compound	system	functional	mean atomic charge of Lu from Bader analysis [e]	mean atomic charge of Zr from Bader analysis [e]	mean atomic charge of O from Bader analysis [e]
antipolar Pbca-ZrO$_2$ with 6.25% of the host cations replaced by lutetium and 1.56% of the oxygen sites left vacant to compensate	in-plane cell vectors of the polar phase's (111) plane scaled by -2% biaxial strain, own orientation of lowest energy, one special quasi-random Zr$_{30}$Lu$_2$O$_{63}$ cell	r²SCAN+rVV10	2.19	2.68	-1.35